First-principles data

PBEsol run on Hg2Zn3S2Te3 in Imm2, (010) surface, 6.4 Å film finished: electron affinity = 4.26 eV
PBEsol run on Cs3Te2Se2 in #2, (110) facet, t_film = 8.8 Å finished: electron affinity = 2.28 eV
v2-sregTM run on Ga4InPSb4 in #160, (11-20) facet, t_film = 8.6 Å finished: electron affinity = 4.02 eV
r2SCAN run on GaIn3P3Sb in #38, (010) facet, t_film = 8.4 Å finished: electron affinity = 4.12 eV
HLE16 run on zinc oxide in #62, (001) facet, t_film = 5.2 Å finished: electron affinity = 3.43 eV; vs experimental value: ZnO (P63mc): electron affinity 4.35 eV (approximate)
AM05 run on barium stannate in #148, (11-20) facet, t_film = 5.7 Å finished: electron affinity = 2.28 eV; vs experimental value: BaSnO3 (Pm-3m): electron affinity 3.91 eV
r2SCAN run on ScBr3, sheet finished: electron affinity = 4.12 eV
HSEsol run on ScInS2 (scandium indium sulfide), (11-20) film, roughly 7 angstroms thick, using the ordered phase's crystallographic axes, outermost sulfur atoms replaced by selenium finished: electron affinity = 3.41 eV
PBEsol run on CsAgSe4 (cesium silver selenide) in #19, (100) facet, t_film = 8.6 Å finished: electron affinity = 3.78 eV
AM05 run on CsBC2F8 in #11, (010) facet, t_film = 3.8 Å finished: electron affinity = 0.34 eV
HSE06@PBE run on Cd2SSe in P3m1, (11-20) surface, 4.2 Å film finished: electron affinity = 3.55 eV
r2SCAN run on barium hexafluorosilicate in #225, (110) facet, t_film = 12.1 Å finished: electron affinity = 1.82 eV
LDA run on FrAgS (francium silver sulfide) in #63, (010) facet, t_film = 13.7 Å finished: electron affinity = 2.45 eV
optB88-vdW run on sodium antimony disulfide, (001) film, with a thickness of about 11 Å finished: electron affinity = 4.32 eV
PBEsol run on CsGaH4 in Pnma, (100) surface, 4.9 Å film finished: electron affinity = 1.42 eV
r2SCAN+D3(BJ) run on hafnium disulfide in #227, (001) facet, t_film = 12.8 Å finished: electron affinity = 5.15 eV